Calculated properties

[PBEsol] MnFe3Ga4 (space group P4/mmm): volume = 11.9 Å³/atom
[HSE06] VNi5 (space group F-43m), on the lattice of TaNi5: calculated band gap = 0.00 eV
[PET-OMat-S (machine-learned potential)] ScRuSn5 (space group P4/mmm): bulk modulus = 70 GPa
[HSE06] SrBi2SnO6 (space group R3), -2.4% biaxial strain in the (10-10) plane: lattice constant c = 14.89 Å, density = 7.217 g/cm³, mean distance to the nearest neighbour = 2.107 Å, shortest distance from Bi to its first shell of neighbours = 2.084 Å, longest distance from Bi to its first shell of neighbours = 3.125 Å, strain normal to the (10-10) plane = 9.970 %
[PBEsol+DMFT] Fe7InAl4 (space group P-3m1): largest lasting moment of a d shell in the paramagnet = 1.719 μB, largest instantaneous moment of a d shell = 2.299 μB
[PBEsol+D3(BJ)] 3R-Lu2CCl2, at 1 GPa: hole mass (harmonic mean over directions) = 0.863 m_e
[LDA] CaLaAg2Pb2 (space group P-3m1): calculated band gap = 0.00 eV
[r2SCAN+rVV10] NaCaLuF6 (space group P3) (remark: doubtful: it includes the strain energy of another functional's geometry): energy of formation = -4.13 eV/atom
[PBEsol] ZrCr2Ge2 (space group I4/mmm), at 7.5 GPa: volume = 14.7 Å³/atom
[PBEsol] Gd3RuO7 (space group Cmcm), -1.5% biaxial strain in the (010) plane: net moment = 2.18 μB/atom
[PBEsol] SrMg2Zn6 (space group Immm): volume = 19.8 Å³/atom
[LDA] NbV4Co (space group F-43m): density of states within about 0.2 eV of the Fermi level = 1.377 states/eV per atom, spin polarisation near the Fermi level = 2.30 %, largest spin moment on one atom = 0.554 μB
[PBEsol] ScZrTaO6 (space group P42nm), +1.5% shear strain between [001] and [110]: hole mass (harmonic mean over directions) = 2.035 m_e, energy relative to the unstrained cell = 0.665 meV/atom, shear stress = 1.405 GPa
[HSE06] Ta2Mn (space group I4/mmm): elastic constant C13 = 146.6 GPa, elastic constant C33 = 416.8 GPa, elastic constant C44 = 133.3 GPa, Poisson's ratio (Hill average) = 0.257, longitudinal speed of sound in a polycrystal = 5.317 km/s, transverse speed of sound in a polycrystal = 3.039 km/s
[SCAN] Ga3BAs4 (space group Cm): calculated band gap = 0.63 eV
[r²SCAN] Pb6ZnSTe6 (space group R3m): volume = 32.3 Å³/atom